| Crystal | Space group | Case | Theory | Remark | Solution energy E_sol excluding zero-point energy [eV] | Energy of solution corrected for zero-point vibrations using r2SCAN frequencies [eV] |
|---|---|---|---|---|---|---|
| intermetallic Mo3Al | #223 | V_Mo–B complex, B next to 11 Mo and 1 Al, one Al atom moved from its own site to a site of Mo, including the vacancy's formation, B taken from B2H6 with release of H2, removed Mo referred to the pure element | PBEsol on rescaled r²SCAN geometries | not checked against measurements | 2.55 | 2.16 |